DFT-r2SCAN predicts that Li on Ga's site next to a vacancy of O in beta-Ga2O3 in C2/m (charge 0, on the O site with 3 Ga at 1.84 to 1.94 Å and the Ga site with 4 O at 1.84 to 1.87 Å) (remark: such values missed their lab check) has an initial-state shift in O 1s core-electron binding energy (ΔCEBE) from its perfect-crystal value, for a single atom 4.0 Å from the defect center of -0.11 eV and an initial-state shift in O 1s core-electron binding energy (ΔCEBE) from its perfect-crystal value, for a single atom 4.1 Å from the defect center of -0.08 eV.

DFT-r2SCAN predicts that a La–W defect pair (La_{Hf}–W_{Hf}) in monoclinic HfO2 in P2_1/c, #14 (charge +1) (remark: such values missed their lab check) has an initial-state shift in O 1s core-electron binding energy (ΔCEBE) from its perfect-crystal value, for a single atom 3.1 Å from the defect center of 0.39 eV, an initial-state shift in O 1s core-electron binding energy (ΔCEBE) from its perfect-crystal value, for a single atom 3.2 Å from the defect center of 0.03 eV, an initial-state shift in O 1s core-electron binding energy (ΔCEBE) from its perfect-crystal value, for a single atom 3.3 Å from the defect center of 0.86 eV, an initial-state shift in O 1s core-electron binding energy (ΔCEBE) from its perfect-crystal value, for a single atom 3.6 Å from the defect center of -0.04 eV, an initial-state shift in O 1s core-electron binding energy (ΔCEBE) from its perfect-crystal value, for a single atom 3.7 Å from the defect center of 0.81 eV and an initial-state shift in O 1s core-electron binding energy (ΔCEBE) from its perfect-crystal value, for a single atom 4.0 Å from the defect center of -0.11 eV.

DFT-r2SCAN gives an In–Li defect pair (In_{Zn}–Li_{Zn}) in B4 ZnO (charge 0) (remark: such values missed their lab check) an initial-state shift in O 1s core-electron binding energy (ΔCEBE) from its perfect-crystal value, for a single atom 1.2 Å from the defect center of -0.11 eV, an initial-state shift in O 1s core-electron binding energy (ΔCEBE) from its perfect-crystal value, for a single atom 2.0 Å from the defect center of -0.43 eV, an initial-state O 1s core-level binding-energy shift relative to the perfect crystal, averaged over 2 atoms 2.7 Å from the defect center of 0.45 eV, an initial-state O 1s core-level binding-energy shift relative to the perfect crystal, averaged over 2 atoms 3.1 Å from the defect center of -0.74 eV, an initial-state shift in O 1s core-electron binding energy (ΔCEBE) from its perfect-crystal value, for a single atom 3.5 Å from the defect center of 0.43 eV and an initial-state shift in O 1s core-electron binding energy (ΔCEBE) from its perfect-crystal value, for a single atom 4.5 Å from the defect center of -0.12 eV.

DFT-r2SCAN gives a Cl–F defect pair (Cl_{O}–F_{O}) in alpha-Al2O3 in R-3c, #167 (charge -2) (remark: such values missed their lab check) an initial-state shift in O 1s core-electron binding energy (ΔCEBE) from its perfect-crystal value, for a single atom 2.1 Å from the defect center of -1.10 eV, an initial-state ΔEB(O 1s), defective minus perfect crystal, for a single atom 2.7 Å from the defect centre (lower signed value of 2 site types there) of -1.96 eV, an initial-state ΔEB(O 1s) w.r.t. perfect crystal (one atom at r = 2.7 Å from defect center, higher-valued of 2 site types at this r) of -0.59 eV, an O 1s BE shift vs. the defect-free crystal in the initial-state approximation (single atom 2.9 Å from the defect centre, 3rd highest in value of 3 environments at this distance) of -1.64 eV, an O 1s BE shift vs. defect-free bulk in the initial-state approximation (single atom 2.9 Å from the defect centre, 2nd highest in value of 3 environments at this distance) of -1.52 eV and an O 1s binding energy shift from the defect-free crystal in the initial-state approximation, for one atom 2.9 Å from the defect centre (highest value of 3 site types at this distance) of -0.54 eV.